Simulation summary

formula & space group & theory & remark & magnetic moment per atom [μB/atom] \\
\hline
Na2NiTiO4 & Pmma & r²SCAN+U & - & 0.00 \\
UIr2AlSi & P4/nmm & r2SCAN meta-GGA & - & 0.00 \\
Li2HfTeO6 & R3 & r²SCAN+rVV10 & - & 0.00 \\
Cr2Ru2C & P6_3/mmc & r2SCAN meta-GGA & - & 0.00 \\
Li2BaCaN2 & Pmn2_1 & r2SCAN meta-GGA & - & 0.00 \\
Sr2Co2O5 & Pm & r²SCAN+U & - & 0.00 \\
Fe3OsSb8 & P2/m & r2SCAN meta-GGA & the magnetic order is undecided & 0.00 \\
PbZn3Ga2O8 & C2/m & r2SCAN meta-GGA & - & 0.00 \\
Li5HgTl & R3m & r2SCAN meta-GGA & - & 0.00 \\
Gd5CuSb3 & P6_3/mcm & DFT (PBE) & - & 4.19 \\
LaYMgO4 & P4/nmm & r2SCAN meta-GGA & - & 0.00 \\
Cu4MnTe4 & I-42m & r2SCAN meta-GGA & - & 0.41 \\